Simulation summary

| formula | system | functional | remark | result |
|---|---|---|---|---|
| a-In–Ga–Zn–O with cation ratio In:Ga:Zn = 1:3:6 | hydroxyl's O at interstitial H (charge -1; with two electrons trapped on metals) | LAK on r²SCAN geometries | such values missed their lab check; a learned potential made the glass; some sites may ionize in a larger cell; some sites include a lasting rearrangement of the glass; most sites are probably less stable than at charge +1 | size of the quadrupole coupling C_Q of ¹⁷O (mean over the 3 sites where it's bonded to 1 In and 2 Zn) 5.70 MHz; size of the quadrupole coupling C_Q of ¹⁷O (mean over the 4 sites where it's bonded to 2 Zn) 5.86 MHz; size of the quadrupole coupling C_Q of ¹⁷O (mean over the 4 sites where it's bonded to 3 Zn) 6.02 MHz |
| amorphous In-Ga-Zn oxide (In:Ga:Zn = 2:1:3) | O atom (of those within 4 Å) whose 1s level changes most at an O vacancy (charge +2) | HSE06 on r²SCAN geometries | such values missed their lab check; a learned potential made the glass; some sites include a lasting rearrangement of the glass | size of the quadrupole coupling C_Q of ¹⁷O (mean over 30 sites) 2.94 MHz; size of the quadrupole coupling C_Q of ¹⁷O (lowest of 30 sites) 1.06 MHz; size of the quadrupole coupling C_Q of ¹⁷O (highest of 30 sites) 6.43 MHz; scatter (1σ) of the size of the quadrupole coupling C_Q of ¹⁷O (over 30 sites) 1.42 MHz; size of the quadrupole coupling C_Q of ¹⁷O (mean over the 3 sites where it's bonded to 3 In and 1 Zn) 2.10 MHz; size of the quadrupole coupling C_Q of ¹⁷O (mean over the 5 sites where it's bonded to 1 In, 1 Ga and 2 Zn) 2.81 MHz |
| amorphous In-Zn-O with In:Zn = 1:1 | O atom (of those within 4 Å) whose 1s level changes most at an O vacancy holding two H (charge 0) | LAK on r²SCAN geometries | such values missed their lab check; a learned potential made the glass; some sites aren't minima in HSE06; some sites include a lasting rearrangement of the glass | size of the quadrupole coupling C_Q of ¹⁷O (mean over 7 sites) 2.46 MHz; size of the quadrupole coupling C_Q of ¹⁷O (lowest of 7 sites) 1.35 MHz; size of the quadrupole coupling C_Q of ¹⁷O (highest of 7 sites) 4.78 MHz; scatter (1σ) of the size of the quadrupole coupling C_Q of ¹⁷O (over 7 sites) 1.24 MHz |
| amorphous In-Ga-Zn oxide (In:Ga:Zn = 2:1:1) | O atom (of those within 4 Å) whose 1s level changes most at an O vacancy holding one H (charge +1) | LAK on r²SCAN geometries | such values missed their lab check; a learned potential made the glass; some sites include a lasting rearrangement of the glass | size of the quadrupole coupling C_Q of ¹⁷O (mean over the 5 sites where it's bonded to 3 In and 1 Ga) 2.11 MHz |
| amorphous Ga-Zn-O with Ga:Zn = 2:1 | O atom (of those within 4 Å) whose 1s level changes most at an O vacancy holding two H (charge 0) | LAK on r²SCAN geometries | such values missed their lab check; a learned potential made the glass | size of the quadrupole coupling C_Q of ¹⁷O (mean over 8 sites) 3.67 MHz; size of the quadrupole coupling C_Q of ¹⁷O (lowest of 8 sites) 2.02 MHz; size of the quadrupole coupling C_Q of ¹⁷O (highest of 8 sites) 5.75 MHz; scatter (1σ) of the size of the quadrupole coupling C_Q of ¹⁷O (over 8 sites) 1.42 MHz |
| a-In–Ga–Zn–O with cation ratio In:Ga:Zn = 3:1:1 | O atom (of those within 4 Å) whose 1s level changes most at an O vacancy (charge +2) | LAK on r²SCAN geometries | such values missed their lab check; a learned potential made the glass; some sites aren't minima in HSE06; some sites include a lasting rearrangement of the glass | size of the quadrupole coupling C_Q of ¹⁷O (mean over the 4 sites where it's bonded to 3 In) 5.16 MHz; size of the quadrupole coupling C_Q of ¹⁷O (mean over the 4 sites where it's bonded to 4 In) 2.52 MHz; size of the quadrupole coupling C_Q of ¹⁷O (mean over the 5 sites where it's bonded to 1 In, 1 Ga and 1 Zn) 3.86 MHz |
| amorphous Ga-Zn-O with Ga:Zn = 5:1 | O atom (of those within 4 Å) whose 1s level changes most at interstitial H (charge -1) | HSE06 on r²SCAN geometries | such values missed their lab check; a learned potential made the glass; some sites include a lasting rearrangement of the glass; most sites probably have a lower form | size of the quadrupole coupling C_Q of ¹⁷O (mean over the 4 sites where it's bonded to 3 Ga and 1 Zn) 3.51 MHz |
| a-In–Ga–Zn–O with cation ratio In:Ga:Zn = 4:2:3 | O atom (of those within 4 Å) whose 1s level changes most at an O vacancy holding one H (charge -1; with two electrons trapped on metals) | LAK on r²SCAN geometries | such values missed their lab check; a learned potential made the glass; most sites may ionize in a larger cell; some sites include a lasting rearrangement of the glass; most sites are probably less stable than at charge +1 | size of the quadrupole coupling C_Q of ¹⁷O (mean over 23 sites) 3.65 MHz; size of the quadrupole coupling C_Q of ¹⁷O (lowest of 23 sites) 1.69 MHz; size of the quadrupole coupling C_Q of ¹⁷O (highest of 23 sites) 5.30 MHz; scatter (1σ) of the size of the quadrupole coupling C_Q of ¹⁷O (over 23 sites) 1.19 MHz; size of the quadrupole coupling C_Q of ¹⁷O (mean over the 3 sites where it's bonded to 2 In, 1 Ga and 1 Zn) 2.38 MHz; size of the quadrupole coupling C_Q of ¹⁷O (mean over the 5 sites where it's bonded to 3 In) 3.78 MHz |
| amorphous In-Ga-O with In:Ga = 2:1 | hydroxyl's O at interstitial H (charge +1) | LAK on r²SCAN geometries | such values missed their lab check; a learned potential made the glass; some sites include a lasting rearrangement of the glass | size of the quadrupole coupling C_Q of ¹⁷O (mean over the 11 sites where it's bonded to 3 In) 4.82 MHz; size of the quadrupole coupling C_Q of ¹⁷O (mean over the 3 sites where it's bonded to 1 In and 1 Ga) 6.04 MHz; size of the quadrupole coupling C_Q of ¹⁷O (mean over the 7 sites where it's bonded to 1 In and 2 Ga) 4.72 MHz |
| a-In–Ga–Zn–O with cation ratio In:Ga:Zn = 2:1:2 | O atom (of those within 4 Å) whose 1s level changes most at an O vacancy (charge 0) | HSE06 on r²SCAN geometries | such values missed their lab check; a learned potential made the glass; some sites may ionize in a larger cell; some sites include a lasting rearrangement of the glass | size of the quadrupole coupling C_Q of ¹⁷O (mean over 27 sites) 3.70 MHz; size of the quadrupole coupling C_Q of ¹⁷O (lowest of 27 sites) 0.68 MHz; size of the quadrupole coupling C_Q of ¹⁷O (highest of 27 sites) 5.69 MHz; scatter (1σ) of the size of the quadrupole coupling C_Q of ¹⁷O (over 27 sites) 1.35 MHz; size of the quadrupole coupling C_Q of ¹⁷O (mean over the 5 sites where it's bonded to 2 In, 1 Ga and 1 Zn) 2.50 MHz |
| amorphous form of In2O3 | O atom (of those within 4 Å) whose 1s level changes most at interstitial H (charge -1) | r²SCAN | such values missed their lab check; a learned potential made the glass; some sites aren't minima in HSE06; some sites include a lasting rearrangement of the glass; most sites probably have a lower form | size of the quadrupole coupling C_Q of ¹⁷O (mean over 28 sites) 3.16 MHz; size of the quadrupole coupling C_Q of ¹⁷O (lowest of 28 sites) 0.93 MHz; size of the quadrupole coupling C_Q of ¹⁷O (highest of 28 sites) 4.80 MHz; scatter (1σ) of the size of the quadrupole coupling C_Q of ¹⁷O (over 28 sites) 1.09 MHz; size of the quadrupole coupling C_Q of ¹⁷O (mean over the 10 sites where it's bonded to 3 In) 4.21 MHz; size of the quadrupole coupling C_Q of ¹⁷O (mean over the 18 sites where it's bonded to 4 In) 2.57 MHz |
| a-In–Ga–Zn–O with cation ratio In:Ga:Zn = 2:3:1 | O atom (of those within 4 Å) whose 1s level changes most at an O vacancy (charge 0) | LAK on r²SCAN geometries | such values missed their lab check; a learned potential made the glass; some sites may ionize in a larger cell; some sites include a lasting rearrangement of the glass | size of the quadrupole coupling C_Q of ¹⁷O (mean over 32 sites) 3.79 MHz; size of the quadrupole coupling C_Q of ¹⁷O (lowest of 32 sites) 1.04 MHz; size of the quadrupole coupling C_Q of ¹⁷O (highest of 32 sites) 5.31 MHz; scatter (1σ) of the size of the quadrupole coupling C_Q of ¹⁷O (over 32 sites) 1.05 MHz; size of the quadrupole coupling C_Q of ¹⁷O (mean over the 6 sites where it's bonded to 2 In and 1 Ga) 4.07 MHz; size of the quadrupole coupling C_Q of ¹⁷O (mean over the 3 sites where it's bonded to 2 In, 1 Ga and 1 Zn) 2.27 MHz |